A 2D slab of SrH₂S₂ (parallel bilayer, H-on-S stacking) was studied in HSE06+D3, where its E_vac − E_CBM equals 1.1 eV.

LaRhPdBiAs (P4/nmm) was studied in vdW-DF-C09, where its average DOS within approximately ±0.4 eV of the Fermi level equals 0.454 states/eV per atom.